First-principles data

amorphous In-Ga mixed oxide with a molar In-to-Ga ratio of 1:5, O atom (bonded to 3 Ga; 3.73 Å from the defect) at interstitial H (charge -1; as a hydroxyl; nearest metals Ga at 2.4 Å, Ga at 2.5 Å, Ga at 2.5 Å, Ga at 2.7 Å and Ga at 2.8 Å) by HSE06 on r2SCAN geometries (remark: such values missed their lab check; a learned potential made the glass; metals trap two of the electrons, and in HSE06 such forms are almost never as stable as charge +1) → ¹⁷O quadrupole coupling C_Q (eQV_zz/h) 6.27 MHz
gaseous SnCl3(NCO), name: trichloro(isocyanato)tin by CCSD(T)//ωB97X-D3(BJ) (remark: not checked against measurements) → IE_v 11.54 eV, adiabatic ionization energy 10.90 eV, EA_v 1.14 eV, adiabatic electron affinity (AEA) 2.44 eV, VDE of the anion 3.82 eV
a 5-atom Sn cluster on 4H-SiC(0001), with one H on each top Si atom, unreacted with the surface by rev-vdW-DF2 (remark: the same calculation in r2SCAN+rVV10 missed its lab check; the flat form may be barely stable, or a saddle) → flat-lying to heaped or upright conversion energy -0.96 eV
gas-phase ligand exchange Ni(EtCp)2 + AlCl3 → Ni(EtCp)Cl + Al(EtCp)Cl2 by transition-state theory with Eckart tunneling on PW6B95-D3(BJ)//ωB97X-D3(BJ) (remark: not checked against measurements; overstated, as the saddle lies below the reactants) → log10 of the high-pressure-limit rate constant (cm³ molecule⁻¹ s⁻¹) at 100 °C -14.5, log10 of the high-pressure-limit rate constant (cm³ molecule⁻¹ s⁻¹) at 200 °C -13.2, log10 of the high-pressure-limit rate constant (cm³ molecule⁻¹ s⁻¹) at 300 °C -12.7, log10 of the high-pressure-limit rate constant (cm³ molecule⁻¹ s⁻¹) at 400 °C -13.0
Ti(NH2)3Cl + NH3 → Ti(NH2)4 + HCl (gas-phase protonolysis) by ωB97X-D3(BJ) → Ti-N distance (new bond, first product) 1.89 Å, Mayer bond order of the new Ti-N bond in the first product 1.06, Hirshfeld charge of Ti in the first product 0.58 e, new H–Cl bond length in the second product 1.28 Å, H–Cl Mayer bond order in the second product (new bond) 0.99
amorphous In-Ga-Zn oxide (In:Ga:Zn = 3:1:1), O atom (bonded to 3 In and 1 Zn; 2.91 Å from the defect) at an O vacancy holding one H (charge -1; as H on metal; the missing O was bonded to 2 In and 2 Zn; nearest metals Zn at 1.9 Å, In at 2.2 Å, In at 2.3 Å, Zn at 2.3 Å and Zn at 3.0 Å) by HSE06 on r2SCAN geometries (remark: such values missed their lab check; a learned potential made the glass; it may ionize in a larger cell; metals trap two of the electrons, and in HSE06 such forms are almost never as stable as charge +1) → ¹⁷O quadrupole coupling C_Q (eQV_zz/h) 2.57 MHz
wurtzite GaN [P63mc], Mn on Ga's site next to Si on Ga's site, in its lowest form at each charge by hybrid DFT (HSE06) (remark: the pair may not be bound; not checked against measurements) → lowest principal value of the elastic dipole tensor for q = +2, EF = E_VBM (positive = expansive) -11.7 eV, second-largest principal value of the elastic dipole tensor Pij at q = +2 with the Fermi level at the valence band edge (positive sign for expansion) -5.9 eV, P_max(q = +2, EF = E_VBM), largest eigenvalue of the elastic dipole tensor (positive = expansion) 0.7 eV
1T-HfS2 [P-3m1], Si on S's site by r2SCAN+rVV10 (remark: the spin is unsure; this charge state isn't settled) → μ_Si in the PAW sphere at defect charge state q = +3 0.02 μ_B, μ_Si in the PAW sphere at defect charge state q = 0 0.41 μ_B, μ_Si in the PAW sphere at defect charge state q = -1 0.20 μ_B